When the Ta₃Ni₂(110) surface (space group I4/mmm) (4.5-Å-thick slab) is calculated with r²SCAN+rVV10, the surface energy per unit area is 2.8 J/m^2.